Task: estimate the HISS result for an O vacancy with added Se near the interface of amorphous SiO2 on amorphous InGaZnO4 (model 2) (0.5 Å into the amorphous InGaZnO4 from interface 1) (remark: one site in one model; a metastable level in HSE06; includes a wider rearrangement of the stack; the same calculation in HSE06 missed its lab check).
Answer: (+1/0) charge transition level above the a-InGaZnO4 VBM 1.62 eV